Calculated properties

K2Ge3Br8 (C2/m) by r²SCAN+rVV10 → mean Bader basin volume V_Bader of K 21.8 Å³, mean Bader basin volume V_Bader of Ge 17.8 Å³, mean Bader basin volume V_Bader of Br 39.0 Å³
actinium magnesium thallium hydride AcMgTlH (P4/nmm) by DFT (r2SCAN) → calculated band gap including spin-orbit coupling 0.00 eV
intermetallic RhPdPt2 (R-3m) by DFT (r2SCAN) → formation enthalpy -0.03 eV per atom
intermetallic Sr2CuAu3Ga4 (P-4m2) by DFT (r2SCAN) → L* 86, a* coordinate in CIELAB color space -1, colour coordinate b* 3, CIELAB chroma C* 3
Nb2NiTe2O10 (P-1) by r²SCAN+U → electron effective mass m_e* at 18° to [11−1] 1.0 m₀, electron effective mass m_e* at 8° to [011] 1.6 m₀, electron effective mass m_e* at 23° to [1−10] 2.5 m₀
CeY2Pb7 (Cmmm) by DFT (r2SCAN) → formation enthalpy -0.50 eV per atom
hafnium nickel germanide HfNiGe (Pnma) by DFT (r2SCAN) → volume per atom 15.1 A^3/atom
holmium cobalt silicide HoCoSi (Pnma) by DFT (r2SCAN) → C44 89.8 GPa, C55 63.6 GPa, C66 86.8 GPa
intermetallic Ni5AgZn6 (Cmmm) by DFT (r2SCAN) → interband ε_2 at 3 eV 8.1, interband ε_2 at 5 eV 6.1
MgS (F-43m) by DFT (r2SCAN) → mean Bader charge on magnesium atoms 1.68 e, mean Bader charge on sulfur atoms -1.68 e
C16H13BrFN3O2S (P-1) by r²SCAN+rVV10 → mean Bader basin volume V_Bader of C 9.7 Å³, mean Bader basin volume V_Bader of H 6.4 Å³, mean Bader basin volume V_Bader of O 18.8 Å³, mean Bader basin volume V_Bader of N 13.4 Å³, mean Bader basin volume V_Bader of S 5.6 Å³, mean Bader basin volume V_Bader of Br 38.1 Å³
sodium cerium actinium sulfide Na3Ce2AcS6 (C2/m) by r²SCAN+rVV10 → electron occupation of the 5d subshell per cerium atom 1.7, electron occupation of the 4f subshell per cerium atom 1.2, Ce 4f-band center vs. VBM (occupied states) -0.28 eV, electron occupation of the 6d subshell per actinium atom 1.8, electron occupation of the 5f subshell per actinium atom 0.4, Ac 5f-band center vs. VBM (occupied states) -2.84 eV
NiNa2IO6 (C2/m) by DFT (r2SCAN) → electron occupation of the 3d subshell per nickel atom 8.0, centre of gravity of the occupied Ni 3d states with respect to the Fermi energy -2.45 eV, electron occupation of the 5p subshell per iodine atom 1.4, centre of gravity of the occupied I 5p states with respect to the Fermi energy -6.60 eV, electron occupation of the 2p subshell per oxygen atom 5.0, centre of gravity of the occupied O 2p states with respect to the Fermi energy -2.58 eV
silver scandium selenide AgScSe2 (Cm) by DFT (r2SCAN) → volume per atom 22.0 A^3/atom
lithium zinc iodide LiZnI3 (P-1) by r²SCAN+rVV10 shifted to the HSE06 gap → lowest photon energy with direct absorption coefficient α_dir ≥ 1 μm⁻¹ 4.45 eV, calculated E_onset − E_g 0.32 eV, lowest photon energy with direct absorption coefficient α_dir ≥ 10 μm⁻¹ 4.86 eV, absorption coefficient at 589 nm from direct transitions 0.00 per μm, ideal PCE at 0.5 μm absorber thickness (direct transitions only) 0.0 %
ScYGe2O7 (C2) by DFT (r2SCAN) → electron occupation of the 4p subshell per germanium atom 1.0, Ge 4p-band center vs. VBM (occupied states) -3.66 eV, electron occupation of the 2p subshell per oxygen atom 5.0, O 2p-band center vs. VBM (occupied states) -1.92 eV